[PBE] HfZr3O8 (space group I-42m): calculated band gap = 4.21 eV
[LDA] Mn6SnBi (space group P-6m2), -3% (11-20) biaxial strain: largest on-site spin moment = 2.019 μB
[PBEsol] TiBiSc2O6 (space group R3), on the lattice of TiBiFe2O6: total magnetic moment per atom = 0.09 μB per atom
[LAK] Ga2AsSb (space group Pmm2) (remark: doubtful: it includes the strain energy of another functional's geometry): formation enthalpy = -0.34 eV/atom
[r2SCAN] InAl5As6 (space group P3m1): calculated minimum vertical band gap = 1.596 eV
[PET-OMat-S (machine-learned potential)] galena (PbS) (space group Fm-3m), uniaxial strain ε = +2.4% along [001]: strain energy = 5.008 meV atom⁻¹, applied uniaxial stress (σ > 0 for tension) = 2.369 GPa
[PBEsol] Zr2N2S (space group P-3m1), -1.2% biaxial strain in the (11-20) plane (remark: without LO-TO splitting): ω_max(Γ) = 598 1/cm
[PET-MAD-S 1.6 (machine-learned potential)] AgLiCl2 (space group R-3m): elastic tensor component C44 = 14.92 GPa, Hill-averaged Poisson ratio = 0.336, polycrystalline P-wave velocity = 3.823 km/s, transverse acoustic velocity v_T in polycrystalline form = 1.900 km/s, elastic-constant Debye temperature T_D = 236.7 K
[PBE] NaBiSe2 (space group P4/mmm): lowest ω_opt(Γ) (< 0 if imaginary) = -116.3 1/cm
[GW (G0W0 from PBEsol)] ordered In0.25Ga0.75Te (space group P3m1) (remark: doubtful: the step to a band edge, which was taken from another method's bands, may not hold here): calculated minimum vertical band gap = 0.816 eV
[PBEsol] InAl5N6 (space group P3m1), under 10 GPa: atomic volume = 10.7 Å³ per atom
[PBEsol] Ba2LaNbO6 (space group C2/m): electron effective mass = 0.79 m_0
[PBE] TmAu2In (space group Fm-3m), on the lattice of TmCu2In: calculated band gap = 0.00 eV
[rev-vdW-DF2] NbWTe4 (space group P-6m2), uniaxial strain ε = +1% along [1-100]: calculated band gap = 0.00 eV
[HSE06] LaFeO3 (space group R3m): calculated band gap = 3.55 eV
[vdW-DF-cx] AlCu (space group P4/mmm), +2.25% biaxial strain in the (001) plane: electronic DOS in a window of about ±0.2 eV centered on the Fermi energy = 0.314 states/eV per atom, average Fermi velocity = 9.448 10⁵ m/s, direction-averaged in-plane stress σ_ip (positive for tension) = 3.143 GPa